## WO3 (P2_1/c, No. 14), substitutional zirconium on the tungsten site, each chemical potential set to the energy per atom of the pure element
r2SCAN with HSE06 band edges results
remark: not checked against measurements
formation energy with Fermi level in mid gap: -0.23 eV
most stable charge with Fermi level in mid gap: -2 e

## cubic-derived (Fm-3m) HfO2 (110) film with 8 layers of metal ions and vacuum on both sides, bare surfaces
HSE06 on r2SCAN+rVV10 geometries results
remark: not checked against measurements; the film left that phase as it relaxed, and what it became depends on the search; the k-mesh can miss a band edge
ionisation energy (mean of both faces): 6.25 eV
electron affinity (mean of both faces): 1.26 eV
computed band gap (counting any surface states): 5.0 eV

## (10-14) surface of NiCl2, reaction Ni* + 2 Cl* + 2 CH3OH(g) → Ni vacancy + Ni(OCH3)2(g) + 2 HCl(g) at a top Ni atom (originally bonded to 5 Cl), periodic surface cell, 1.44 nm² in area
RPBE//r2SCAN+rVV10 results
remark: r2SCAN+rVV10 missed its lab check on which materials etch
overall reaction energy per atom removed: 2.66 eV

## Cd3In (Pm-3m), (001) top surface, current in that plane and perpendicular to [100], single crystal with fully diffuse surfaces
PBEsol + a Boltzmann size-effect model results
remark: not checked against measurements; its bulk resistivity comes from a calculation that missed its lab check; the lattice has imaginary phonons at 295 K in one or more functionals
square-wire resistivity at 295 K (5 nm wide): 25.4 μΩ cm
square-wire resistivity at 295 K (10 nm wide): 16.4 μΩ cm
square-wire resistivity at 295 K (20 nm wide): 11.9 μΩ cm

## gas-phase reaction Al(iBu)3 + NH3 → Al(iBu)2(NH2) + isobutane
ωB97M(2)//PBE0-D3(BJ) results
remark: not checked against measurements
reaction enthalpy at 298 K: -103.0 kJ/mol

## Al2O3 in the amorphous state, reaction Al-O + HCl → Al-Cl + H-O of one molecule with one Al-O bond, for one 1.77 Å Al–O bond chosen for its low-energy transition state, attacked Al coordinated by 4 O, leaving O by 3 Al, Al–O–Al angles 91° and 138° to that bond
rev-vdW-DF2 on r2SCAN+rVV10 geometries results
remark: not checked against measurements; a learned potential made the glass; other bonds change too; the search is unsure in glasses with a metal
energy of the molecule beside the bond before it reacts (relative to the free gas and the empty glass): 0.61 eV

## bulk solid phase of InF3 (R-3c), etch reaction InF3(s) + 3 H2(g) → InH3(g) + 3 HF(g)
RPBE//r2SCAN+rVV10 results
remark: only r2SCAN+rVV10 has a lab check's verdict
overall reaction energy per atom removed: 3.10 eV

## a shorted capacitor of polar (Pca21) ZrO2 (111) between Si-ended NiSi2(111) electrodes, 6 cation planes thick, fluorite-type NiSi2 strained to fit the film, abrupt single-domain model, polarization counted from cubic fluorite
LDA on r2SCAN+rVV10 geometries results
remark: the same calculation in HSE06 missed its lab check; the electrode is strained by up to 5.6%
electron barrier (interface that the polarization points away from): 0.62 eV
electron barrier (interface that the polarization points toward): 0.97 eV
hole barrier (interface that the polarization points away from): 3.18 eV
hole barrier (interface that the polarization points toward): 2.83 eV

## H2O adsorbed on GaN(10-10), with one F on each top Ga and one H on each top N, coverage 1.01 per nm², intact
r2SCAN+rVV10 results
deformation energy of the surface: 0.07 eV
deformation energy of the adsorbate: 0.01 eV
interaction energy of the deformed adsorbate and surface: -0.81 eV
nonlocal dispersion term of the adsorption energy: -0.11 eV
zero-point energy change on adsorption: 0.07 eV
highest harmonic wavenumber of the adsorbate: 3872 cm-1

## Si(111)–SiO2 interface, Si atom (bonded to 3 O at 1.61 to 1.65 Å and 1 Si at 2.45 Å; 1.2 Å from the defect's centre; 5.4 Å into the amorphous SiO2 from the interface) at an O vacancy (charge 0; 5.6 Å into the amorphous SiO2 from the interface) in a stack
HSE06 results
remark: one small model of the interface
intrinsic-atomic-orbital (IAO) charge of Si (ground state): 1.41 e

## CH3CHO/Ru(0001)
r2SCAN+rVV10//rev-vdW-DF2 results
remark: the same calculation in rev-vdW-DF2 missed its lab check on binding energies
harmonic free energy of adsorption at 10 Pa (200 °C): -0.10 eV
harmonic free energy of adsorption at 10 Pa (300 °C): 0.18 eV
harmonic free energy of adsorption at 10 Pa (400 °C): 0.45 eV

## pristine Mo(110) surface, etch step CHF3(g) → CHF2 (on 3 Mo) + F (on 3 Mo) (CHF3 breaking its C-F bond), periodic surface cell, 1.12 nm² in area
RPBE//r2SCAN+rVV10 results
remark: not checked against measurements
adsorption energy before reaction (negative if bound): 0.23 eV
reaction energy (from the separated reactants to the product): -0.84 eV

## bond-breaking step C2H2* → CHC* + hydrogen adatom on rhodium (111) with a preadsorbed CH3C density of 4.0 nm⁻², slab area 1.01 × 10⁻¹⁴ cm² per cell
RPBE//rev-vdW-DF2 results
remark: not checked against measurements
reaction energy (each species adsorbed separately): 0.36 eV

## monoclinic ZrO2 (P21/c), As on O's site, charge +2, spin 1/2, on the O site with 3 Zr at a mean 2.09 Å, about C1 symmetry, nucleus: Zr with 6 O at 2.03 to 2.34 Å and 1 As at 2.86 Å, 2.86 Å from the atom with the most spin
PBEsol on HSE06 geometries results
remark: this charge is never the stable one; the isotropic part is numerically unsure by about 3 MHz; the isotropic part lacks core polarization
isotropic ⁹¹Zr hyperfine coupling a: -36.5 MHz

## bare, distorted (100) surface of cubic TaN, surface Ta atom (bonded to 5 N, and to O of the adsorbate; 0.6 Å below the adsorbate-free surface's top heavy atom) beside intact adsorbed EtOH, adsorbate coverage of 0.65 per nm²
RPBE ΔSCF on r2SCAN+rVV10 geometries results
remark: its lab check passed, but had no case like this; the thin slab distorts; the surface is metastable, as it has a lower form; the slab is probably too thin, so it may be 0.4 eV off
core-level Ta 4f7/2 binding-energy shift (relative to the substrate's own line): -0.10 eV

## SiH2Cl_ad on the Si termination of tetragonal MoSi2(112) already bearing O adatoms at an areal density of 12.1 nm⁻², slab area 1.24 × 10⁻¹⁴ cm² per cell
rev-vdW-DF2 results
remark: the surface itself rearranges; the layer has a lower arrangement that the search missed; may include a further rebuilding of the surface
shortest bond from adsorbate Si to surface Si: 2.38 Å
shortest bond from adsorbate Cl to surface Si: 2.63 Å
Si-H bond length within the adsorbate: 1.49 Å
Si-Cl bond length within the adsorbate: 2.14 Å

## solid Ti(C5H5)2(OMe)Cl, molecular crystal of Pbca symmetry, primitive cell containing 8 formula units
r2SCAN-D4//rev-vdW-DF2 results
remark: the same calculation in rev-vdW-DF2 missed its lab check on differences between like compounds
static sublimation energy (no vibrations): 103.3 kJ/mol
sublimation enthalpy at 298 K (estimated as the static energy minus 2RT): 98.4 kJ/mol
D4 dispersion part of the static sublimation energy: 54.6 kJ/mol

## amorphous InGaZnO4 (cooled at 3 K/ps), Ga atom (bonded to 5 O; 3.48 Å from the defect) at an O vacancy (charge +2; the missing O was bonded to 1 In, 2 Ga and 1 Zn; nearest metals In at 2.2 Å, Zn at 2.4 Å, Ga at 2.5 Å, Ga at 2.8 Å and In at 3.1 Å)
LAK on r2SCAN geometries results
remark: such values missed their lab check; a learned potential made the glass
quadrupole coupling C_Q of ⁷¹Ga: -14.6 MHz

## C2H5* → C2H4* + H* on Si/Ti-terminated Ti5Si3(0001)
r2SCAN+rVV10//rev-vdW-DF2 results
remark: the same calculation in rev-vdW-DF2 missed its lab check; run without spin, with rev-vdW-DF2's change with spin added; the program warned about an electronic state; the barrier may be too low, as DFT didn't follow the whole path
activation barrier from the adsorbed reactant: 0.94 eV

## bimolecular gas-phase abstraction step SiH3 + SiCl4 → SiH3Cl + SiCl3
transition-state theory with Eckart tunneling on PBE0-D3(BJ)//ωB97X-D3(BJ) results
log10 of the rate constant in cm³ molecule⁻¹ s⁻¹ (100 °C, high-pressure limit): -19.5
log10 of the rate constant in cm³ molecule⁻¹ s⁻¹ (200 °C, high-pressure limit): -18.0
log10 of the rate constant in cm³ molecule⁻¹ s⁻¹ (300 °C, high-pressure limit): -16.9
log10 of the rate constant in cm³ molecule⁻¹ s⁻¹ (400 °C, high-pressure limit): -16.1

## SiH3(NEt2) adsorbed on bare NiSi(010), in the setting Pnma, whose b is the shortest axis, undissociated, 0.89 molecules/nm²
rev-vdW-DF2 results
remark: not checked against measurements; may include a relaxation of the slab itself; the thin slab distorts; the surface is metastable, as it has a lower form
adsorption energy (negative if bound): -1.98 eV

## dissociation of adsorbed SiO into adsorbed O and Si on Al/Ir-terminated IrAl(110)
RPBE//rev-vdW-DF2 results
remark: a pose that displaces a surface atom is lower; only an estimate, as no saddle converged
activation barrier from the adsorbed reactant: 0.81 eV

## gas-phase reaction Nb(NMe2)5 + HF → NbF(NMe2)4 + HNMe2
transition-state theory on PBE0-D3(BJ) results
remark: not checked against measurements; the reactants first form a complex; the barrier from the reactants' complex may be much higher; at the collision or kT/h limit
log10 of the rate per molecule in s⁻¹ under 100 Pa of the co-reactant (300 °C): 6.9

## perovskite SrTiO3 with 1 Hf for Ti in 4 formula units, (110) film at 0% biaxial strain, space group P1
r2SCAN+rVV10 results
remark: not checked against measurements; for one orientation of the dopants
share of O in the valence band edge: 0.97
share of Ti in the conduction band edge: 0.92
share of O in the conduction band edge: 0.06